Simulation summary

- TiTaAgAl3 [Amm2]: PET-MAD-S 1.6 (machine-learned potential) formation energy per atom -0.23 eV/atom
- Gd8O8SeS3 [P-3m1]: SevenNet-l3i5 (machine-learned potential) formation energy per atom -3.13 eV/atom
- TiVO4 [Pmc2_1]: GGA-PBEsol formation energy per atom -2.76 eV/atom
- ordered Cd0.5Zn0.5MoO4 [P2]: DFT-LDA formation energy per atom -2.23 eV/atom
- Si3Ge2C3 [Fmm2]: GGA-PBEsol formation energy per atom 0.30 eV/atom
- ordered Sn0.125Ge0.25Si0.625 [Pm]: r²SCAN formation energy per atom 0.07 eV/atom
- ordered Sb2Se0.5STe1.5 [P1]: DFT-LDA (remark: doubtful: it includes the strain energy of another functional's geometry) formation energy per atom -0.15 eV/atom
- Sr2SnBiP2 [P4mm]: MACE-MPA-0 (machine-learned potential) formation energy per atom -0.71 eV/atom
- TiGaO3 [R3c]: GGA-PBEsol formation energy per atom -2.33 eV/atom
- MgLa6In [Cm]: PET-OMAD-S (machine-learned potential) formation energy per atom -0.22 eV/atom
- HfGeSi4N8 [Pm]: GGA-PBE formation energy per atom -0.88 eV/atom
- Ti2NbCo9 [Cmmm]: SevenNet-l3i5 (machine-learned potential) formation energy per atom -0.27 eV/atom
- RuIrGaAl [P4mm]: MS2 (remark: doubtful: it includes the strain energy of another functional's geometry) formation energy per atom -0.65 eV/atom
- ordered Cs0.5K0.5F [P4/mmm]: SCAN (remark: doubtful: it includes the strain energy of another functional's geometry) formation energy per atom -2.85 eV/atom
- cadmium metastannate (CdSnO3) [C2/m]: MACE-MPA-0 (machine-learned potential) formation energy per atom -1.51 eV/atom
- AuCuSn2 [P312]: PET-OMAD-S (machine-learned potential) formation energy per atom -0.12 eV/atom
- Sr4Hf2ZrTiO12 [P4/m]: GGA-PBE (remark: doubtful: it includes the strain energy of another functional's geometry) formation energy per atom -3.24 eV/atom
- ordered TiTa0.5Nb0.5Si4 [Pm]: WC formation energy per atom -0.53 eV/atom
- HfGe2Si3N8 [Pm]: optB88-vdW (remark: doubtful: it includes the strain energy of another functional's geometry) formation energy per atom -0.88 eV/atom
- CrTaTe4 [Pmn2_1]: DFT-LDA (remark: doubtful: it includes the strain energy of another functional's geometry) formation energy per atom -0.15 eV/atom
- BiCuSeO [P4/nmm]: TPSS (remark: doubtful: it includes the strain energy of another functional's geometry) formation energy per atom -0.71 eV/atom
- NbMoN2 [P6_3/mmc]: MACE-MPA-0 (machine-learned potential) formation energy per atom -0.71 eV/atom
- Hg3Zn3Te4Se2 [Cm]: GGA-PBEsol formation energy per atom -0.29 eV/atom
- ordered CoAuIn1.5Al1.5 [Pm]: PET-OMat-S (machine-learned potential) formation energy per atom -0.19 eV/atom
- ordered In0.5Ga0.5P0.5Sb0.5 [P3m1]: GGA-PBEsol formation energy per atom -0.04 eV/atom
- Hf2ZrTa3N6 [P3m1]: GGA-PBEsol formation energy per atom -1.54 eV/atom
- 1T-stannic selenide: optB88-vdW formation energy per atom -0.35 eV/atom [measured: formation enthalpy -121.34 kJ/mol]
- ordered Cs2Hf0.5Zr0.5I6 [R-3m]: r²SCAN (remark: doubtful: it includes the strain energy of another functional's geometry) formation energy per atom -1.62 eV/atom
- Cr2FeCoO6 [R3]: GGA-PBEsol formation energy per atom -1.52 eV/atom
- Zn3SSe2 [Cmc2_1]: PET-OMAD-S+D3(BJ) (machine-learned potential) formation energy per atom -0.69 eV/atom
- AlVSe2Te2 [Pm], 2D slab, 1 layer: vdW-DF-C09 (remark: doubtful: it includes the strain energy of another functional's geometry) formation energy per atom -0.38 eV/atom
- Ga2TeSe [R3m], sheet, 1 layer: DFT-LDA (remark: doubtful: it includes the strain energy of another functional's geometry) formation energy per atom -0.37 eV/atom